Calculated properties

Calculations on Hf3InN4 (space group Pm-3m) with GGA-PBE yield a bulk modulus B of 222 GPa.